Calculated properties

## m-hafnia, Mg at the Hf position, charge state -2
r²SCAN results
Mg–O distance (7th nearest O atom): 2.47 Å
k_stretch(Mg–O) for the 7th nearest O: -1.7 eV/Å²

## monoclinic gallium(III) oxide, Mg at the Ga position, octahedral Ga site, -1 charge state
r²SCAN results
Mg–O distance (5th to 6th nearest O atoms): 2.14 Å
Mg–O stretching force constant for the 5th to 6th nearest O atoms: 1.1 eV/Å²